Simulation summary

## AlCuZr (No. 187), (11-20) surface, 6.3 Å film
r2SCAN+SOC results
D(E) averaged from about 0.4 eV below to about 0.4 eV above E_F: 0.817 states/eV per atom

## Ga2HgPo4 (No. 121), aluminum on the gallium site (AlGa), 1 in 10
r2SCAN+D3(BJ)+SOC results
remark: doubtful: it includes the strain energy of another functional's geometry
ΔE_sub: 0.0 eV

## Ge5Si3C6 (Cm), Sb substituting for Ge (site 4 of 5), 1 in 15
PBEsol results
D(E) averaged from about 0.4 eV below to about 0.4 eV above E_F: 0.146 states/eV per atom

## AlPtW (No. 119), neutral tungsten vacancy (VW) (next to 6 Al, 4 Pt and 2 W), 24-atom cell
r2SCAN results
D(E) averaged from about 0.4 eV below to about 0.4 eV above E_F: 0.514 states/eV per atom

## Ta2VMo3 (P4/mmm), (101) surface, 9.0 Å film
HSE06 results
calculated electronic band gap: 0.0 eV

## Heusler AlCo2Ta, tin on the aluminum site (SnAl), 1 in 8
optB86b-vdW results
D(E) averaged from about 0.4 eV below to about 0.4 eV above E_F: 0.632 states/eV per atom
spin polarization near the Fermi level: -18.06 %
total spin moment per cell: 15.15 Bohr magnetons
maximum atom-resolved spin moment: 0.939 Bohr magnetons

## HfMoN2 (No. 62)
PET-OMat-S (machine-learned potential) results
enthalpy of formation: -1.2 eV/atom

## AgCu5 (No. 123), neutral copper vacancy (VCu) (site 1 of 3), 54-atom cell, Ag-rich
PBEsol results
ΔE_f: 1.3 eV

## HfMo2O8 (P-3m1), sheet, 1 layer
HSE06 results
average electron effective mass: 0.68 mₑ

## BrINbSe2 (No. 2)
HSE12s results
average electron effective mass: 1.23 mₑ

## C5Ta2Ti2W (No. 160), neutral carbon vacancy (VC) (next to 3 Ta and 3 W), 40-atom cell
r2SCAN+SOC results
D(E) averaged from about 0.4 eV below to about 0.4 eV above E_F: 0.317 states/eV per atom

## Cr2MgTe4 (No. 227)
r2SCAN+rVV10 results
maximum atom-resolved spin moment: 3.311 Bohr magnetons

## Cr2V3W6, (110)-oriented slab, about 8 Å thick (on the ordered crystal's own axes)
PBEsol results
calculated electronic band gap: 0.0 eV

## Ba2SrReO6 (C2/m), neutral Ba vacancy, 30-atom cell, from the pure elements
r2SCAN results
ΔE_f: 3.5 eV

## Hg2Se3Zn (No. 156), (11-20) surface, 10.5 Å film
PBEsol results
γ_surf: 0.2 J m-2

## SbSeO (C2)
r2SCAN+D3(BJ) results
average electron effective mass: 0.49 mₑ

## CsLaTe2 (R-3m), (11-20) surface, 9.4 Å film
r2SCAN results
ionization potential: 4.4 eV

## CaSi4Sr (No. 164), sodium on the calcium site (NaCa), 1 in 4
r2SCAN-L results
ΔE_sub: 1.2 eV

## Co3Ni2Al5, (101) film, about 11 Å thick ({510} on the underlying cubic axes), with Si for the outermost Al
PBEsol results
average distance from each atom to its closest neighbor: 2.397 angstrom
thickness between the outermost atoms: 10.31 angstrom
distance from a substituted site to the nearest host atom in the film: 2.231 angstrom

## Bi2SSe2 (Pnma)
r2SCAN+rVV10 results
enthalpy of formation: -0.5 eV/atom

## TaMo (I4/mmm), (110) surface, 14.4 Å film
r2SCAN results
vacuum work function: 4.0 eV

## inverse Heusler Mn2CoGe (F-43m), (110) surface, 6.0 Å film
PBEsol results
remark: doubtful
vacuum work function: 4.7 eV

## CaNi4Si6 (No. 121), (001) surface, 4.2 Å film
HSE06 results
remark: doubtful: it includes the strain energy of another functional's geometry
γ_surf: 1.6 J m-2

## Al2FeMn (No. 119)
r2SCAN+rVV10 results
D(E) averaged from about 0.4 eV below to about 0.4 eV above E_F: 0.493 states/eV per atom
spin polarization near the Fermi level: -56.62 %
maximum atom-resolved spin moment: 3.175 Bohr magnetons

## ClH2HgN (No. 51)
HSE06+D3 results
a-axis lattice constant: 6.791 angstrom
cell length b: 4.387 angstrom
c lattice constant: 5.078 angstrom
D_calc: 5.534 g cm⁻³
average distance from each atom to its closest neighbor: 1.489 angstrom
average interlayer spacing: 5.077 angstrom
measured: ClH2HgN (phase not stated): density 5.7 g/cm³ (293 K)

## MgMn2SnO6 (R3), S substituting for O (site 1 of 2), 1 in 24
revPBE0 results
total spin moment per cell: 32 Bohr magnetons
maximum atom-resolved spin moment: 4.563 Bohr magnetons

## Mg4Ta3MnN8 (R-3m)
r2SCAN results
D(E) averaged from about 0.4 eV below to about 0.4 eV above E_F: 0.254 states/eV per atom
spin polarization near the Fermi level: 31.38 %
maximum atom-resolved spin moment: 3.973 Bohr magnetons

## HfMoZnZr (No. 99), (110) surface, 4.8 Å film
r2SCAN+SOC results
remark: doubtful: it includes the strain energy of another functional's geometry
γ_surf: 1.9 J m-2

## BiCu6O8 (No. 225), neutral oxygen vacancy (VO), 30-atom cell
r2SCAN results
average displacement of first-nearest-neighbor atoms away from the defect site: 0.065 angstrom
maximum change in position of a host atom: 0.184 angstrom

## Cd2S3TeZn2 (No. 160), (11-20) surface, 10.1 Å film
N12-SX results
calculated minimum direct band gap: 2.206 eV

## AuGeNa (No. 44)
vdW-DF2 results
D(E) averaged from about 0.4 eV below to about 0.4 eV above E_F: 0.297 states/eV per atom

## GdKTe4 (No. 125), (100) surface, 10.1 Å film
PBEsol results
ionization potential: 4.7 eV